We ran RPBE at r2SCAN's lattice on interstitial F next to interstitial F in wurtzite GaN (P63mc) (charge -1, Cs symmetry) and found that its bond length F-Ga (the shortest at the defect) is 1.951 Å and its bond length F-Ga (the 2nd shortest at the defect) is 1.963 Å.